Computed values

GaAl2N3 [Cmc21]
functional: r2SCAN+rVV10
magnetic moment: 0.00 μB/atom

La2MgO4 [Cmce], Ca on La's site
functional: the study of a defect (r2SCAN, against HSE06's band edges, with one trapped carrier's self-interaction removed)
formation energy of the dopant with the Fermi level at midgap: -0.02 eV

Zn7NiHf8F48 [R-3]
functional: PBE0
average volume per atom: 16.3 Å^3/atom

Y2Cu17 [R-3m], (11-20) surface
functional: r²SCAN
H2O adsorption energy using the regularized-restored SCAN (r²SCAN) functional: -1.02 eV
NH3 adsorption energy using the regularized-restored SCAN (r²SCAN) functional: -1.13 eV
E_ads(H2O) − E_ads(NH3) (r2SCAN): 0.103 eV

AgNO2 [Imm2]
functional: HSE
theoretical smallest direct gap: 3.14 eV
theoretical electronic band gap Eg with SOC included: 2.65 eV

Bi7In8GaO24 [P1]
functional: r2SCANh
magnetic moment: 0.00 μB/atom

LuZnFeO4 [R3m]
functional: HSE
theoretical smallest direct gap: 3.17 eV
theoretical density: 7.01 g/cm3
decomposition energy (negative if stable): 28 meV atom⁻¹

ZrTaC2 [R-3m], V(C)⁰ defect
functional: r2SCAN with the RPA's correction
formation energy of a neutral C vacancy including the random phase approximation correction: 1.18 eV

Co2ZnGe2 [P-3m1]
functional: r²SCAN
theoretical density: 8.27 g/cm3
decomposition energy (negative if stable): 79 meV atom⁻¹
E_coh per atom: 3.75 eV per atom
total DOS at the Fermi energy: 0.57 per eV per atom

LaPd2Al3(20-21) surface [P6/mmm]
functional: r²SCAN
E_vac − EF: 3.72 eV

thortveitite-type Sc2Ge2O7
functional: HSE06 with spin-orbit coupling where it matters, at 300 K
n-type DOS effective mass md* at the HSE06 level: 0.56 m_0

inverse spinel Zn2SnO4 [Imma], interstitial O
functional: r2SCAN, against HSE06's band edges
donor ionization energy: 1.71 eV
acceptor charge transition level referenced to the VBM: 2.76 eV
distance of the deepest charge transition level from the closer band edge: 1.11 eV

Y6FeSb2(21-30) surface [P-62m]
functional: r²SCAN
E_surf: 0.96 J/m^2

ZrW2O8 [C2/c]
functional: derived from a search for surface states (r2SCAN)
remark: may differ on a face or cut of like energy
surface band gap as a percentage of the bulk gap at the semi-local level: 94 %

Ag2MgGeTe4 [I-42m]
functional: HSE
theoretical smallest direct gap: 0.77 eV
theoretical electronic band gap Eg with SOC included: 0.54 eV

ordered Hf0.5Ti0.5N(110) surface [P4/mmm]
functional: r²SCAN
E_vac − EF: 2.29 eV

Ti2IrAl3 [P63/mmc]
functional: r²SCAN
theoretical density: 6.59 g/cm3
decomposition energy (negative if stable): 56 meV atom⁻¹
E_coh per atom: 5.26 eV per atom
total DOS at the Fermi energy: 0.51 per eV per atom

Dy2PtSn [P21/m]
functional: r2SCAN+rVV10
bulk modulus B: 87 GPa

HfTa3N6 [P21/m]
functional: r²SCAN
theoretical density: 13.14 g/cm3
decomposition energy (negative if stable): 52 meV atom⁻¹
E_coh per atom: 7.27 eV per atom
total DOS at the Fermi energy: 0.13 per eV per atom

PrCd3P3 [P63/mmc]
functional: HSE
remark: 4f levels left out
theoretical smallest direct gap: 1.45 eV

YNbN2(112) surface [Pnma]
functional: r²SCAN
E_surf: 1.69 J/m^2

ThAu2Al2(100) surface [P4/nmm]
functional: r²SCAN
E_vac − EF: 4.16 eV

Cd3BeTe4 [I-42m]
functional: an optimally tuned hybrid with spin-orbit coupling
theoretical bandgap energy: 2.32 eV

Ti2NiSi2(001) surface [C2/m], nonmagnetic calculation
functional: r²SCAN
E_surf: 2.06 J/m^2